First-principles data

MgZn7Se8 (F-43m), Mg-site Pb (PbMg), atomically ordered alloy / DFT-HSE06 / d_min(Pb–Se), q = +2: 2.63 angstrom / Δr(Pb) from the lattice site, q = +2: 0.03 angstrom / d_min(Pb–Se), q = +1: 2.73 angstrom / Δr(Pb) from the lattice site, q = +1: 0.03 angstrom / d_min(Pb–Se), q = 0: 2.82 angstrom / Δr(Pb) from the lattice site, q = 0: 0.23 angstrom